compound & symmetry & case & theory & softest optical mode frequency at q = 0 (negative if unstable) [1/cm] \\
\hline
TiNbRu$_3$Ga & Amm2 & +1.5% uniaxial strain parallel to [001] & DFT (PBEsol) & 121.9 \\